Computed values

| formula | symmetry | method | longitudinal modulus, as AMSET was given it [GPa] |
|---|---|---|---|
| MgBeSe2 | #122 | strained cells' stresses (r2SCAN+rVV10) | 104 |